Relaxed structures from a DFT study of these cases:
- bulk wurtzite AlN; stress-free
- bulk bcc W; stress-free
- a shorted capacitor of wurtzite AlN (0001) between W(110) electrodes; 8 cation planes thick, bcc W strained to fit the film, abrupt single-domain model

They can include metastable forms, forms that only their symmetry keeps from distorting, and reference structures, such as a clean host or a free molecule. Many lattices were held, and may come from another functional. Learned potentials proposed many of the starting structures, and made any amorphous part.

A periodic stack of film and electrode (40 Al, 39 N and 30 W atoms), relaxed in r2SCAN+rVV10 with its third lattice vector free:
109
Lattice="0 5.3705 0 -7.7517 2.6853 0 4.1635 -0.8692 31.402" pbc="T T T"
Al -4.645 2.613 0.023
N -1.524 2.676 1.742
N 0.002 5.376 1.726
N -6.21 5.339 1.824
N -3.041 5.36 1.786
N -4.647 2.69 1.865
Al -1.527 0.896 2.383
Al -6.211 3.563 2.416
Al -3.066 3.58 2.38
Al 0.004 3.585 2.367
Al -4.621 6.234 2.369
N -1.528 0.891 4.271
N -6.199 3.562 4.291
N -3.075 3.567 4.27
N 0.01 3.579 4.26
N -4.632 6.242 4.265
Al -4.632 2.668 4.861
Al -1.531 2.677 4.878
Al -6.189 5.362 4.867
Al -3.081 5.358 4.87
Al 0.008 5.358 4.888
N -4.632 2.671 6.753
N -1.531 2.671 6.763
N -6.186 5.359 6.756
N -3.082 5.357 6.759
N 0.014 5.354 6.769
Al -1.535 0.881 7.365
Al -6.182 3.566 7.355
Al -3.084 3.566 7.359
Al 0.017 3.564 7.366
Al -4.634 6.253 7.357
N -6.182 3.566 9.244
N -3.083 3.565 9.248
N -4.633 6.252 9.246
N -1.532 0.881 9.251
N 0.019 3.565 9.251
Al -4.634 2.671 9.85
Al -3.084 5.356 9.849
Al 0.021 5.356 9.848
Al -1.532 2.671 9.852
Al -6.182 5.355 9.85
N -4.634 2.672 11.739
N -1.529 2.671 11.739
N -6.181 5.356 11.738
N -3.081 5.355 11.735
N 0.021 5.355 11.734
Al -1.529 0.878 12.333
Al 1.565 0.882 12.342
Al -3.081 3.565 12.336
Al 0.022 3.568 12.34
Al -4.63 6.251 12.338
N -1.526 0.873 14.218
N 1.559 0.887 14.233
N -3.079 3.563 14.222
N 0.024 3.57 14.231
N -4.626 6.253 14.225
Al -4.638 2.678 14.819
Al -1.526 2.66 14.82
Al 1.577 2.68 14.834
Al -3.073 5.353 14.825
Al 0.012 5.355 14.843
N -1.525 2.648 16.699
N -4.655 2.689 16.698
N 1.584 2.696 16.73
N -3.07 5.344 16.713
N 0.007 5.356 16.757
Al -3.093 3.528 17.331
Al -4.591 6.284 17.346
Al -1.544 0.874 17.396
Al 1.545 0.916 17.364
Al 0.015 3.555 17.359
W -2.901 1.45 19.943
W 2.312 3.16 19.943
W -0.245 5.011 19.885
W 2.39 0.468 19.959
W -0.309 2.339 19.953
W -2.832 4.136 19.995
W 1.031 1.412 22.155
W -4.133 2.311 22.188
W -1.545 3.211 22.158
W 1.024 4.105 22.162
W -4.142 5.006 22.173
W -1.54 5.898 22.174
W 2.315 0.527 24.411
W -0.253 2.317 24.421
W 2.317 3.212 24.417
W -2.844 4.106 24.422
W -0.256 5.003 24.394
W -2.845 6.792 24.413
W -1.557 3.234 26.629
W -1.561 5.922 26.645
W 1.04 1.41 26.658
W -4.135 2.289 26.675
W 1.045 4.102 26.659
W -4.146 4.982 26.658
W -2.891 4.123 28.842
W -2.807 6.77 28.798
W 2.366 0.354 28.947
W -0.261 2.441 28.858
W 2.271 3.136 28.934
W -0.294 5.128 28.857
N -1.98 2.659 30.623
N -3.505 5.458 30.634
N 1.017 2.679 30.766
N -0.473 5.346 30.977
Al 4.072 -0.77 31.213
Al 2.643 1.759 31.238
Al 1.119 4.501 31.253
Al -2.001 4.475 31.361
